Calculated properties

[r2SCAN+rVV10] (101)-oriented alpha-cristobalite SiO2 with 4.9 Q3 Si-OH surface sites per nm², band of the antisymmetric C-H stretch of CH3 bonded to C (6 modes per cell) at the reacting site after the step O-H* + Hf(OEt)4 → O-Hf(OEt)3* + EtOH, simulation cell of 1.6 nm² (remark: such values missed their lab check in r2SCAN+rVV10; the product may have lower forms): harmonic wavenumber (intensity-weighted mean) = 3099 cm-1, anharmonic wavenumber (Morse estimate) = 2970 cm-1, harmonic wavenumber with D in place of H = 2296 cm-1